Computed values

formula & space group & case & theory & remark & result \\
\hline
amorphous Ta$_2$O$_5$ film surface with an areal OH density of 4.7/nm² & - & trichloro(cyclopentadienyl)hafnium adsorbed, 10 Pa gas pressure, 1.27 nm² cell & transition-state theory on r²SCAN+rVV10 & not checked against measurements; includes a surface proton's move; one patch of a glass that a learned potential made; the slab has a lower form & log10 θ$_{eq}$ of the intact molecule at 250 °C, neglecting reactions 0.0 \\
Si (Fd-3m) with Ge on 0.463% of the Si sites (2.3×10²⁰ cm⁻³) & - & periodic array of neutral dopants, at the undoped r2SCAN lattice, no spin-orbit coupling & LAK on r²SCAN geometries & the same calculation in HSE06 missed its lab check; the relaxation didn't fully converge & calculated change in E$_g$ with doping (host-like valence edge to host-like conduction edge) -0.002 eV \\
single Pt adatom on bare W-terminated WC(0001) & - & non-reacted adsorption configuration & r²SCAN+rVV10 & this method missed its lab check & binding energy relative to the free atom (positive = bound) 6.70 eV \\
A15 IrV$_3$ & - & r²SCAN geometry & LAK & - & ρ₀λ product (constant mean free path approximation) 14.4 ×10⁻¹⁶ Ω m² \\
Mo2BC & Cmcm & r2SCAN structure, axes c < a < b & PBEsol & the lattice has imaginary phonons at 295 K in one or more functionals & Fermi velocity averaged over the Fermi surface 5.22 ×10⁵ m/s \\
the gas-phase dissociative ionization e⁻ + CFCl2I → CFCl2 + I⁺ + 2 e⁻ & - & - & ωB97M-V//ωB97X-D3(BJ) & - & 0 K thermochemical limit for the reaction 12.14 eV \\
monoclinic zirconia & P2$_1$/c, No. 14 & Te-on-O substitution (Te$_{\mathrm{O}}$), 3-coordinate O site, mean O–Zr bond length 2.09 Å, spin-only moments 0 μB (charge +2) and 1 μB (charge +1), charge +1 in a higher-lying local minimum & DD-r²SCAN & it has rearranged away from the named sites; one charge is never the lowest (negative U); such values missed their lab check & vertical emission energy for radiative capture of an electron by the defect in charge state +2 0.74 eV; vertical photoionisation energy for electron release from charge state +1 3.98 eV \\
AB-type thermal ALD process for Ir on Ir(211) (A = Ir(butadiene)Cp, B = NH$_3$) & - & doses: 10 Pa for 2 s then 100 Pa for 10 s, with 5 s purges & a mean-field microkinetic model on optB88-vdW//rev-vdW-DF2 (worse than guessing on published processes) & this model missed its lab check; every site acts as a step edge in the model; the precursor already loosens a ligand as it lands; the model has no sink for the precursor's carbon, so any that stays limits growth; self-limited growth; growth that counts as self-limited may still rise with the dose & net Ir loading per cycle at T = 400 °C 9.4 atoms/nm² \\